compound & system & theory & result \\
\hline
reaction of WH$_3$(O)Cl with H$_2$ to form WH$_4$(O) and HCl in the gas phase & - & ωB97X-D3(BJ) & W-H distance (new bond in the first product) 1.78 Å; W-H Mayer bond order (new bond in the first product) 0.95; Hirshfeld charge on the W in the first product 0.59 e; H-Cl distance (new bond in the second product) 1.28 Å; H-Cl Mayer bond order (new bond in the second product) 0.99 \\
transition state of the gas-phase protolysis WH2Cp2 + CH3CH2OH → WH(CH3CH2O)Cp2 + H2 & singlet PES & ωB97X-D3(BJ) & W-H distance (breaking bond) 2.39 Å; W-H Mayer bond order (breaking bond) 0.38; H-O distance (breaking bond) 1.23 Å; H-O Mayer bond order (breaking bond) 0.37; W-O distance (forming bond) 2.58 Å; W-O Mayer bond order (forming bond) 0.32 \\